Calculated properties

compound & symmetry & method & average distance from the Bi site to its first coordination shell [Å] \\
\hline
Bi1 K1 S1 Se1 & Cm & DFT (PBEsol) & 2.433 \\
Bi1 Sb1 Se2 Te1 & Cm & r2SCAN+D3(BJ) & 2.792 \\
RbBiCl3F & Cm & DFT (PBEsol) & 2.277 \\